Computed values

Q: What does HSE give for Pb4TlCs3 (space group Cmcm)?
A: The theoretical least direct gap is 0.99 eV.